{"formula": "InTi₂N₃", "sg": "P3̄m1", "case": "(101̄0) slab, d_slab = 10.6 Å", "xc": "DFT-PBEsol", "density of states N(E) averaged over approximately E_F ± 0.2 eV [states/eV per atom]": 0.299}
{"formula": "Ti₂Te₂P", "sg": "R3̄m", "case": "2D sheet, 1 layer thick", "xc": "r2SCAN+rVV10", "density of states N(E) averaged over approximately E_F ± 0.2 eV [states/eV per atom]": 0.404}
{"formula": "InAg₂", "sg": "R3̄m", "case": "(112̄0) slab, d_slab = 7.8 Å", "xc": "DFT-PBE", "density of states N(E) averaged over approximately E_F ± 0.2 eV [states/eV per atom]": 0.331}
{"formula": "iron(II) selenide", "case": "film, in (101̄0) orientation,, ca. 10 Å thick", "xc": "DFT (LDA)", "density of states N(E) averaged over approximately E_F ± 0.2 eV [states/eV per atom]": 1.211, "spin polarization P close to the Fermi level [%]": -41.32, "largest local magnetic moment (spin contribution) [μ_B]": 2.260}
{"formula": "Nb₂CN", "sg": "P4/mmm", "xc": "DFT-PBEsol", "density of states N(E) averaged over approximately E_F ± 0.2 eV [states/eV per atom]": 0.414, "average v_F [10⁵ m/s]": 8.358}
{"formula": "Co₂Rh", "sg": "P3̄m1", "xc": "DFT-PBE", "density of states N(E) averaged over approximately E_F ± 0.2 eV [states/eV per atom]": 1.253, "average v_F [10⁵ m/s]": 3.158, "spin polarization P close to the Fermi level [%]": -46.04, "Hill shear modulus [GPa]": 108.7, "VRH Young's modulus [GPa]": 279.2, "second-order elastic constant C11 [GPa]": 398.2}
{"formula": "Ni₂CoSi₆", "sg": "P3̄m1", "case": "(101̄0) slab, d_slab = 6.6 Å", "xc": "DFT-r2SCAN", "remark": "doubtful", "density of states N(E) averaged over approximately E_F ± 0.2 eV [states/eV per atom]": 0.491}
{"formula": "actinium", "case": "film, in (110) orientation,, approx. thickness 10 Å, La instead of the outermost Ac", "xc": "DFT-PBEsol", "density of states N(E) averaged over approximately E_F ± 0.2 eV [states/eV per atom]": 1.919}
{"formula": "NbTa", "sg": "P2₁/m", "case": "(100) slab, d_slab = 11.2 Å", "xc": "vdW-DF-C09", "density of states N(E) averaged over approximately E_F ± 0.2 eV [states/eV per atom]": 1.258}
{"formula": "iridium ditelluride", "sg": "C2/m", "xc": "WC", "density of states N(E) averaged over approximately E_F ± 0.2 eV [states/eV per atom]": 0.196}
{"formula": "FeMnKAs₂", "sg": "Cmme", "case": "(110) slab, d_slab = 9.7 Å", "xc": "DFT-PBEsol", "density of states N(E) averaged over approximately E_F ± 0.2 eV [states/eV per atom]": 0.677, "spin polarization P close to the Fermi level [%]": -38.96, "largest local magnetic moment (spin contribution) [μ_B]": 2.789}
{"formula": "SnSi₂Ge₃", "sg": "P3m1", "xc": "DFT-PBEsol", "density of states N(E) averaged over approximately E_F ± 0.2 eV [states/eV per atom]": 0.058, "Hill shear modulus [GPa]": 43.30, "VRH Young's modulus [GPa]": 107.3, "second-order elastic constant C11 [GPa]": 129.3, "second-order elastic constant C12 [GPa]": 40.47, "second-order elastic constant C13 [GPa]": 33.07}
{"formula": "NbZrC₂", "sg": "R3̄m", "case": "(112̄0) slab, d_slab = 9.6 Å", "xc": "DFT-PBEsol", "density of states N(E) averaged over approximately E_F ± 0.2 eV [states/eV per atom]": 0.373}
{"formula": "AlCu₂Ag₂", "sg": "I4mm", "case": "(110) slab, d_slab = 4.2 Å", "xc": "DFT-r2SCAN", "density of states N(E) averaged over approximately E_F ± 0.2 eV [states/eV per atom]": 0.456}
{"formula": "PtZrSi₂", "sg": "Pmc2₁", "case": "(010) slab, d_slab = 20.8 Å", "xc": "revPBE", "density of states N(E) averaged over approximately E_F ± 0.2 eV [states/eV per atom]": 0.577}
{"formula": "VTiC₂", "sg": "P4/mmm", "xc": "DFT-PBEsol", "density of states N(E) averaged over approximately E_F ± 0.2 eV [states/eV per atom]": 0.411, "average v_F [10⁵ m/s]": 4.461, "Hill shear modulus [GPa]": 213.6, "VRH Young's modulus [GPa]": 516.7, "second-order elastic constant C11 [GPa]": 567.7, "second-order elastic constant C12 [GPa]": 191.4}
{"formula": "rocksalt yttrium bismuthide", "xc": "DFT-PBE", "density of states N(E) averaged over approximately E_F ± 0.2 eV [states/eV per atom]": 0.151, "average v_F [10⁵ m/s]": 6.989}
{"formula": "SrBa₂Si₆", "sg": "C2/m", "case": "(010) slab, d_slab = 4.0 Å", "xc": "r2SCAN+D4+SOC", "remark": "doubtful", "density of states N(E) averaged over approximately E_F ± 0.2 eV [states/eV per atom]": 0.476}
{"formula": "Ga₄Na", "case": "film, in (100) orientation,, ca. 8 Å thick", "xc": "DFT-PBEsol", "remark": "doubtful", "density of states N(E) averaged over approximately E_F ± 0.2 eV [states/eV per atom]": 0.423}
{"formula": "TaTiCN", "sg": "R3m", "case": "(112̄0) slab, d_slab = 7.7 Å", "xc": "DFT-PBEsol", "density of states N(E) averaged over approximately E_F ± 0.2 eV [states/eV per atom]": 0.435}
{"formula": "TlAgSe₂", "sg": "R3m", "xc": "DFT-PBEsol", "density of states N(E) averaged over approximately E_F ± 0.2 eV [states/eV per atom]": 0.283, "average v_F [10⁵ m/s]": 3.342}
{"formula": "Zr₂BC", "sg": "R3̄m", "case": "(101̄0) slab, d_slab = 5.8 Å", "xc": "DFT-PBE", "density of states N(E) averaged over approximately E_F ± 0.2 eV [states/eV per atom]": 0.699}
{"formula": "Ni₂SrGe₂", "sg": "I4/mmm", "case": "(101) slab, d_slab = 7.7 Å", "xc": "r2SCAN+rVV10", "density of states N(E) averaged over approximately E_F ± 0.2 eV [states/eV per atom]": 0.583}
{"formula": "BeOs2Si", "case": "(110) film, about 8 Å thick (on the ordered crystal's own axes)", "xc": "vdW-DF-cx", "density of states N(E) averaged over approximately E_F ± 0.2 eV [states/eV per atom]": 0.727}